Computed values

At the PBEsol ΔSCF on r²SCAN+rVV10 geometries level, a C atom (bonded to N and 3 C) of intact adsorbed tBuNHNH2 on adsorbate-free Cu (111) facet (1.14 nm⁻² coverage) (remark: its lab check passed, but had no case like this; the hole is probably overscreened in this small cell) shows a C 1s binding energy (referenced to the Fermi level, calibrated to one measured line) of 286.90 eV.
At the HSE06 ΔSCF on r²SCAN+rVV10 geometries level, a C atom (in a molecule with no bond to the surface; bonded to H and 2 C; one of 4 alike) of intact adsorbed benzotriazole on α-cristobalite SiO$_{2}$ (101) with a trimethylsiloxy grafting density of 2.4 nm⁻² and a surface OH density of 2.4 nm⁻² (0.61 nm⁻² coverage) (remark: its lab check passed, but had no case like this; one of several forms of this termination) shows a BE(C 1s) relative to E$_{vac}$ of the surface prior to adsorption (single-line experimental calibration) of 289.98 eV.
According to r²SCAN ΔSCF on r²SCAN+rVV10 geometries, a C atom (in C2H6Ga; bonded to 3 H and Ga; one of 2 alike) of the adsorbed product of the step O-H* + GaMe3 → O-GaMe2* + CH4 on hydroxylated (-111) face of monoclinic-phase ZrO$_{2}$ bearing 4.5 bridging OH groups per square nanometer (0.75 nm⁻² coverage) (remark: its lab check passed, but had no case like this; the product may have lower forms) has a BE(C 1s) relative to E$_{vac}$ of the surface prior to adsorption (single-line experimental calibration) of 288.39 eV.
At the HSE06 ΔSCF on r²SCAN+rVV10 geometries level, a C atom (in C2H6N; bonded to 3 H and N; one of 2 alike) of the adsorbed product of the step Sn(NMe2)4 → Sn(NMe2)3* + NMe2* on bare monoclinic HfO2(-111) (coverage 0.76 per nm²) (remark: its lab check passed, but had no case like this; the product may have lower forms) shows a BE(C 1s) relative to E$_{vac}$ of the surface prior to adsorption (single-line experimental calibration) of 289.98 eV.
At the r²SCAN ΔSCF on r²SCAN+rVV10 geometries level, a C atom (in C2H7OSn; bonded to 3 H and Sn; one of 2 alike) of the adsorbed product of the step O-SnMe3* + H2O → O-SnMe2(OH)* + CH4 (earlier: SnMe4 binds at O-H and loses Me as CH4) on am-InGaZnO$_{4}$ with a surface OH concentration of 6.9 per nm² (0.86 nm⁻² coverage) (remark: its lab check passed, but had no case like this; one small patch, and a learned potential made the glass; the surface is metastable, as it has a lower form; the product may have lower forms) shows a BE(C 1s) relative to E$_{vac}$ of the surface prior to adsorption (single-line experimental calibration) of 289.42 eV.
At the HSE06 ΔSCF on r²SCAN+rVV10 geometries level, a C atom (bonded to H, N and C; one of 2 alike) of intact adsorbed pyridine on hydroxylated α-Al$_{2}$O$_{3}$(1-102) surface with 4.1 terminal and 4.1 bridging OH groups per nm² (0.82 nm⁻² coverage) shows a BE(C 1s) relative to E$_{vac}$ of the surface prior to adsorption (single-line experimental calibration) of 290.81 eV.
According to RPBE ΔSCF on r²SCAN+rVV10 geometries, a C atom (bonded to O and Ru, and to 2 W of the surface) of intact adsorbed RuCpEt(CO)2 on bare W(110) (coverage 0.88 per nm²) (remark: its lab check passed, but had no case like this) has a C 1s binding energy (referenced to the Fermi level, calibrated to one measured line) of 284.70 eV.
At the PBEsol ΔSCF on r²SCAN+rVV10 geometries level, a C atom (bonded to H, 2 C and Co; one of 5 alike) of intact adsorbed CoCp(CO)2 on β-Si$_{3}$N$_{4}$ (0001) surface without adsorbates (0.67 nm⁻² coverage) (remark: its lab check passed, but had no case like this; the surface is metastable, as it has a lower form) shows a BE(C 1s) relative to E$_{vac}$ of the surface prior to adsorption (single-line experimental calibration) of 290.45 eV.
According to r²SCAN ΔSCF on r²SCAN+rVV10 geometries, a C atom (bonded to 3 H and N; one of 4 alike) of intact adsorbed SiMe2(NMe2)2 on bare (111) face of Cu$_{2}$O (0.81 nm⁻² coverage) (remark: its lab check passed, but had no case like this; another termination may be more stable; the surface is metastable, as it has a lower form) has a BE(C 1s) relative to E$_{vac}$ of the surface prior to adsorption (single-line experimental calibration) of 290.88 eV.
According to PBEsol ΔSCF on r²SCAN+rVV10 geometries, a C atom (bonded to 3 H and N; one of 4 alike) of intact adsorbed Zr(NEtMe)4 on distorted cubic TaN(100) without adsorbates (0.65 nm⁻² coverage) (remark: its lab check passed, but had no case like this; the thin slab distorts; the surface is metastable, as it has a lower form; the slab is probably too thin, so it may be 0.4 eV off; the hole is probably overscreened in this small cell) has a C 1s binding energy (referenced to the Fermi level, calibrated to one measured line) of 286.18 eV.
At the PBEsol ΔSCF on r²SCAN+rVV10 geometries level, a C atom (bonded to 3 H and F) of intact adsorbed CH3F on Ru(0001) surface with a 1/4 ML p(2×2) oxygen adlayer in hcp hollow sites (0.99 nm⁻² coverage) (remark: its lab check passed, but had no case like this) shows a C 1s binding energy (referenced to the Fermi level, calibrated to one measured line) of 286.57 eV.
According to PBEsol ΔSCF on r²SCAN+rVV10 geometries, a C atom (in C2H6Al; bonded to 3 H and Al) of the adsorbed product of the step AlHMe2 → AlMe2* + H* on adsorbate-free Ir (111) facet (0.98 nm⁻² coverage) (remark: its lab check passed, but had no case like this; the product may have lower forms) has a C 1s binding energy (referenced to the Fermi level, calibrated to one measured line) of 283.34 eV.